With HSE, we obtain for orthorhombic ordered W₀.₅Mo₀.₅ [#65] (remark: doubtful: it includes the strain energy of another functional's geometry) a formation energy of 0.00 eV/atom.
With GGA-PBEsol, we obtain for monoclinic ordered Ga₀.₂₅Al₀.₇₅P₀.₇₅As₀.₂₅ [#6] a formation energy of -0.49 eV/atom.